Computed values

surface reaction NiCl2* + H* → NiCl* + HCl* on the Al-terminated Ni2Al3(10-11) surface by r2SCAN+rVV10//rev-vdW-DF2 (remark: the same calculation in rev-vdW-DF2 missed its lab check; the saddle is only one stage's, and another may be higher; DFT didn't follow the whole path) => reaction barrier referenced to the separately adsorbed reactants 2.30 eV
hexagonal GaN, complex formed by Sc replacing Ga and Li replacing Ga, μ_tot(q = 0) = 2 μB, μ_tot(q = -1) = 1 μB by HISS (remark: the spin is unsure; such values missed their lab check) => relaxation energy in charge state 0, from the equilibrium geometry of charge state -1 0.76 eV, Huang–Rhys factor S for relaxation in charge state 0 from the geometry of charge state -1 18, effective phonon energy ħΩ in charge state 0, along the 0/-1 configuration coordinate 38 meV, relaxation energy in charge state -1, from the equilibrium geometry of charge state 0 0.88 eV, Huang–Rhys factor S for relaxation in charge state -1 from the geometry of charge state 0 18, effective phonon energy ħΩ in charge state -1, along the 0/-1 configuration coordinate 44 meV